Computed values

| formula | case | functional | remark | result |
|---|---|---|---|---|
| one N atom filling a single Si vacancy 3.3 Å beneath the Ni/Si-terminated (010) facet of NiSi | shortest axis b, longest axis c | rev-vdW-DF2 | this method missed its lab check on pure metals | substitution energy of N for Si (N referenced to gas-phase NH3 minus 3/2 H2, Si to solid Si) 3.66 eV; segregation energy relative to the equivalent site 5.0 Å below the surface (negative if this site is favored) -0.06 eV |
| substitutional Cu at a lattice site 4.0 Å below the stepped Mo(321) surface | - | BEEF-vdW on rescaled rev-vdW-DF2 geometries | the same calculation in rev-vdW-DF2 missed its lab check on pure metals | formation energy of substitutional Cu on the Mo site (referenced to the elemental solids) 1.09 eV |
| substitutional P on one Si site 6.1 Å below the Si-terminated CoSi2(111) surface | - | rev-vdW-DF2 | this method missed its lab check on pure metals; the thin clean slab is slightly more stable with its upper planes slid | substitution energy of P for Si (P referenced to gas-phase PH3 minus 3/2 H2, Si to solid Si) -0.23 eV |
| Ta_Si in MoSi2(112) (tetragonal phase, Si termination, depth 4.4 Å) | - | RPBE on rescaled rev-vdW-DF2 geometries | the same calculation in rev-vdW-DF2 missed its lab check on pure metals | formation energy of substitutional Ta on the Si site (referenced to the elemental solids) 1.56 eV |
| As in place of one Al atom in the top plane of the Al(111) surface | - | BEEF-vdW on rescaled rev-vdW-DF2 geometries | the same calculation in rev-vdW-DF2 missed its lab check on pure metals | substitution energy of As for Al (As referenced to gas-phase AsH3 minus 3/2 H2, Al to solid Al) -0.67 eV; segregation energy relative to the equivalent site 4.7 Å below the surface (negative if this site is favored) -0.55 eV |
| single H-for-Al substitution 2.2 Å under the mixed Al–Ir termination of IrAl(110) | H sits at the side of the vacancy, whose formation is included | RPBE on rescaled rev-vdW-DF2 geometries | the same calculation in rev-vdW-DF2 missed its lab check on pure metals | substitution energy (H taken from gaseous ½ H2, Al returned to solid Al) 2.87 eV; segregation energy relative to the equivalent site 4.4 Å below the surface (negative if this site is favored) 0.08 eV |
| Si-terminated C54 TiSi2(111) slab with Zn substituted at one Si site 4.4 Å below the surface | indices refer to a cell with a < b < c | r2SCAN+rVV10 on rescaled rev-vdW-DF2 geometries | the same calculation in rev-vdW-DF2 missed its lab check on pure metals; the clean surface is partly reconstructed | formation energy of substitutional Zn on the Si site (referenced to the elemental solids) 0.86 eV |
| Al-terminated θ-CuAl2(001) with one Cu atom 3.5 Å below the surface replaced by Sb | - | rev-vdW-DF2 | this method missed its lab check on pure metals | substitution energy of Sb for Cu (Sb referenced to gas-phase SbH3 minus 3/2 H2, Cu to solid Cu) 0.73 eV |
| Cu placed in a single Ti vacancy 4.2 Å below the γ-TiAl(110) surface with Al termination | planes indexed using the cell with four atoms | RPBE on rescaled rev-vdW-DF2 geometries | the same calculation in rev-vdW-DF2 missed its lab check on pure metals | formation energy of substitutional Cu on the Ti site (referenced to the elemental solids) 0.49 eV |
| Al-terminated Al3Ti(110) with one Ti atom 4.0 Å below the surface replaced by Ag | - | r2SCAN+rVV10 on rescaled rev-vdW-DF2 geometries | the same calculation in rev-vdW-DF2 missed its lab check on pure metals | formation energy of substitutional Ag on the Ti site (referenced to the elemental solids) 1.73 eV |
| single S-for-Al substitution 4.9 Å under the mixed Al–Sc termination of Al3Sc(111) | - | r2SCAN+rVV10 on rescaled rev-vdW-DF2 geometries | the same calculation in rev-vdW-DF2 missed its lab check on pure metals | ΔE for host + H2S(g) → host with S replacing one Al + H2(g) + Al(s) 0.31 eV |
| hafnium replacing one host atom in the outermost plane of the platinum (111) surface | - | BEEF-vdW on rescaled rev-vdW-DF2 geometries | the same calculation in rev-vdW-DF2 missed its lab check on pure metals | formation energy of substitutional Hf on the Pt site (referenced to the elemental solids) -3.75 eV; segregation energy relative to the equivalent site 4.6 Å below the surface (negative if this site is favored) 0.78 eV |